| compound | system | theory | remark | V(r = 2 Å) [eV] |
|---|---|---|---|---|
| isolated neutral P–Pd atom pair | lowest electronic state found, relative to the separate atoms | scalar-relativistic CCSD(T) | not checked against measurements | -1.895 |